Computed values

Formula; Symmetry; System; Functional; Remark; Result
Cs2TaBr6 (0001) surface; P-3m1; 18.8 Å film; r²SCAN; -; "mean distance to the nearest neighbour 2.835 Å; distance between the film's outermost nuclei 15.69 Å; shortest distance between two atoms 2.565 Å"
Cs2MnF2Cl4; I4/mmm; neutral H interstitial, 36-atom cell, from the pure elements; PBEsol; -; defect formation energy 2.08 eV
Zr4Ru; R-3m; -; MS-PBEl; doubtful: it includes the strain energy of another functional's geometry; energy of formation -0.25 eV/atom
NiPd7Cu4Sn4; P-43m; -; r²SCAN; doubtful: the cell and its end members may not have kept one structure; energy of mixing from Ni2CuSn and Pd2CuSn in the Fm-3m structure 10.52 meV/atom